Simulation summary

r²SCAN run on dipalladium silicide (Pd2Si) (space group P-62m), H at a vacancy trap on the Pd sublattice, most stable of the nonequivalent Pd vacancy sites, H neighboring 2 Pd finished: Bader charge on H = -0.06 e, V_Bader(H) = 4.6 Å^3
binary-encounter-Bethe (BEB) theory on Hartree-Fock orbitals with an ωB97M-V threshold run on gaseous TiCl3(NEtMe), name: trichloro(ethylmethylamido)titanium (remark: not checked against measurements; Hartree-Fock's electronic state may differ from DFT's) finished: total electron-impact ionization cross section at 70 eV = 21.4 Å², total electron-impact ionization cross section at 100 eV = 21.0 Å², total electron-impact ionization cross section at 200 eV = 16.7 Å², total electron-impact ionization cross section at 500 eV = 9.81 Å², total electron-impact ionization cross section at 1000 eV = 5.95 Å²